First-principles data

| Compound | Symmetry | Theory | Result |
|---|---|---|---|
| K3CuSn4 | No. 59 | r²SCAN | nearest-neighbour bond length d(Cu–Sn) 2.66 Å; nearest-neighbour bond length d(K–Cu) 3.40 Å |
| Sr3CoInO6 | No. 167 | r2SCAN+U | nearest-neighbour bond length d(Co–O) 1.96 Å; nearest-neighbour bond length d(In–O) 2.20 Å; nearest-neighbour bond length d(Sr–O) 2.54 Å |
| YScUO6 | No. 163 | r²SCAN | nearest-neighbour bond length d(U–O) 2.08 Å; nearest-neighbour bond length d(Sc–O) 2.11 Å; nearest-neighbour bond length d(Y–O) 2.32 Å |
| Ag3Mn2Br8 | C2/m | r2SCAN+U+rVV10 | nearest-neighbour bond length d(Mn–Br) 2.47 Å; nearest-neighbour bond length d(Ag–Br) 2.70 Å |
| BaAgTeBr | P4/nmm | r2SCAN+rVV10 | nearest-neighbour bond length d(Ag–Te) 2.92 Å; nearest-neighbour bond length d(Ba–Br) 3.21 Å |
| barium plumbate | No. 74 | r²SCAN | nearest-neighbour bond length d(Pb–O) 2.17 Å; nearest-neighbour bond length d(Ba–O) 2.69 Å |
| Pd6Zn5Sb | No. 65 | r²SCAN | nearest-neighbour bond length d(Pd–Zn) 2.59 Å; nearest-neighbour bond length d(Pd–Sb) 2.74 Å |
| Nd4Ni7In8 | No. 65 | r²SCAN | shortest Ni–Ni distance 2.38 Å; nearest-neighbour bond length d(Ni–In) 2.47 Å; nearest-neighbour bond length d(Nd–Ni) 2.82 Å |
| Na2AmAtO6 | No. 148 | r²SCAN | nearest-neighbour bond length d(At–O) 2.12 Å; nearest-neighbour bond length d(Am–O) 2.14 Å; nearest-neighbour bond length d(Na–O) 2.34 Å |
| CsAgSnCl6 | No. 149 | r2SCAN+rVV10 | nearest-neighbour bond length d(Sn–Cl) 2.45 Å; nearest-neighbour bond length d(Ag–Cl) 2.73 Å; nearest-neighbour bond length d(Cs–Cl) 3.42 Å |
| Co2Ni4Ga2C | P4/mmm | r²SCAN | nearest-neighbour bond length d(Co–C) 1.84 Å; nearest-neighbour bond length d(Ni–C) 1.86 Å; nearest-neighbour bond length d(Ni–Ga) 2.49 Å; shortest Ni–Ni distance 2.49 Å |
| Rb3CdBr5 | No. 140 | r2SCAN+rVV10 | nearest-neighbour bond length d(Cd–Br) 2.59 Å; nearest-neighbour bond length d(Rb–Br) 3.33 Å |